| Crystal | Space group | System | Theory | Remark | a<sub>iso</sub>(¹¹B) [MHz] | Dipolar hyperfine coupling T of ¹¹B (A∥ = a<sub>iso</sub> + 2T) [MHz] | C<sub>Q</sub>(¹¹B) [MHz] | Spin density integrated over the atom's Voronoi cell [electrons] |
|---|---|---|---|---|---|---|---|---|
| h-BN | P63/mmc | C on B's site next to interstitial H, at the measured lattice, charge +1, spin 1/2, about C3v symmetry, nucleus: B with 3 N at 1.44 to 1.47 Å, 2.37 Å from the atom with the most spin, mean of 3 alike | DD-PBE0 on HSE06 geometries | this charge is never the stable one | -2.80 | 0.76 | 3.72 | 0.003 |